At the HSE level, the (001) surface plane of La2NiAgZn [P21/m, No. 11] (20.7 Å slab) shows a computed band gap of 0.00 eV. At the vdW-DF3-opt2 level, the (100) surface of Sr2Ca2SbBiO [I4mm] (11.9 Å film) shows a work function of 3.38 eV. According to MS-PBEl, a neutral Al vacancy (site 2 of 3) in IrRh4Al5 [P4/mmm] (40-atom cell) has a density of states within about 0.4 eV of the Fermi level of 0.192 states/eV per atom. At the optB88-vdW level, a film, in (100) orientation, of SrScIn (around 7 Å in thickness, indices relative to the ordered structure's axes, outermost In exchanged for Sn) shows a work function of 2.65 eV. According to GGA-PBEsol, Sr2PdAg [Fm-3m] has a bulk modulus of 41 GPa. According to v2-sregTM, the (111) surface plane of Mn3Ir [Pm-3m, No. 221] (4.1 Å slab) has a work function of 5.16 eV. At the HSE level, the (11-20) surface plane of Ba2PtNi [R3m, No. 160] (6.5 Å slab) shows a computed band gap of 0.00 eV. At the r2SCAN+rVV10 level, a neutral Ga vacancy (site 3 of 6) in Ga6AlP6As [R3m] (42-atom cell) shows a computed widest gap near the Fermi level of 1.080 eV and a computed gap between filled and empty levels of 0.000 eV. According to HSE06+D3, HfSSe [C2/c] has a computed smallest direct gap of 1.578 eV and a hole mass (harmonic mean over directions) of 0.324 m_e. At the LDA level, Sr-site Sc in perovskite SrHfS3 [Pnma, No. 62] (substitution level 1/8) (remark: doubtful: it includes the strain energy of another functional's geometry) shows a substitution energy of 1.15 eV. At the r²SCAN level, the (101) surface of CaNi4Si2 [I4/mcm] (12.7 Å film) shows a density of states within about 0.2 eV of the Fermi level of 0.550 states/eV per atom. At the GGA-PBEsol level, the (010) surface plane of ordered HfZr0.5Ti0.5N [Amm2, No. 38] (3.7 Å slab) shows a surface energy of 2.47 J/m2. According to r²SCAN, Zn substituting for Pt in RhPt3Al4 [R3] (1 in 12) has a density of states within about 0.4 eV of the Fermi level of 0.340 states/eV per atom. According to GGA-PBEsol, the (001) surface of Ti8ZnSb2 [C2/m] (19.1 Å film) has a surface energy of 1.58 J/m2. According to r²SCAN, the (110) surface of Ti3NbRu4 [P4/mmm] (6.5 Å film) has a density of states within about 0.2 eV of the Fermi level of 0.714 states/eV per atom. At the GGA-PBEsol level, the (100) surface plane of Nb2Pd [Fmmm, No. 69] (9.0 Å slab) shows a density of states within about 0.2 eV of the Fermi level of 1.191 states/eV per atom.